Simulation summary

SevenNet-0 (machine-learned potential) run on lanthanum yttrium gallium oxide LaYGa2O6 (space group P4/mmm, #123) finished: formation energy = -2.56 eV per atom
DFT (LDA) run on CaZnPF (space group P-6m2, #187), at 6 GPa finished: volume = 20.3 Å³ per atom
DFT-PBE run on AlGa3O6 (space group Cm), +2% uniaxial strain along [001] finished: electron effective mass = 0.26 electron masses
DFT-PBE run on lithium lanthanum titanium oxide Li2La2Ti3O10 (space group I4/mmm, #139), at 12 GPa finished: theoretical smallest direct gap = 2.067 eV; vs measured: Li2La2Ti3O10 (I4/mmm) at ambient pressure: band gap 3.64 eV (powder)